NH3 adsorbed on Ir(111) precovered with 7.8 F per nm², 1.03 nm² cell | r2SCAN+rVV10//rev-vdW-DF2 (remark: the same calculation in rev-vdW-DF2 missed its lab check on clean surfaces) | ΔE$_{ads}$ (negative for stable adsorption) -3.01 eV | change in adsorbate binding energy from the clean surface (positive = weakened, negative = strengthened) -1.54 eV
NMe3 adsorbed on β-Si3N4(0001) with 6.0 F and 6.0 NH per nm², molecularly adsorbed at 0.67 per nm² | rev-vdW-DF2//r2SCAN+rVV10 (remark: not checked against measurements) | binding energy to the surface (negative if bound) -0.46 eV
SiH2(NHtBu)2 adsorbed on α-quartz SiO2(0001) with 9.7 geminal silanols per nm², molecularly adsorbed at 0.70 per nm² | RPBE-D3//r2SCAN+rVV10 (remark: the same calculation in r2SCAN+rVV10 missed its lab check) | binding energy to the surface (negative if bound) -0.79 eV
single Cl atom adsorbed on an a-Al$_2$O$_3$ slab bearing 7.2 OH per square nanometre, adsorbate loading of 0.90 per nm² | r2SCAN+rVV10 (remark: not checked against measurements; one small patch, and a learned potential made the glass; the surface is metastable, as it has a lower form; a bond of the surface opens) | binding energy to the surface (negative if bound) -1.15 eV | E$_{ads}$ (vs. ½ Cl$_2$) 0.16 eV